When the (11-20) face of Mg2SeTe (R-3m, No. 166) (slab thickness = 12.1 Å) is calculated with MACE-MPA-0 (machine-learned potential), the surface energy is 0.39 J/m².
We ran r2SCAN+rVV10 on the (100) surface of BaCoSi (P4/nmm) (3.9 Å film) and found that its work function is 3.52 eV.